We ran GFN1-xTB (tight binding) on Ge3Si (P-4m2) (-2% biaxial strain in the (100) plane) and found that its lowest ω_opt(Γ) (< 0 if imaginary) is 63.22 cm^-1. When Cd3CTe (Pmmm) (at a pressure of 4 GPa) is calculated with PET-OMAD-S (machine-learned potential), the volume is 20.8 Å^3/atom.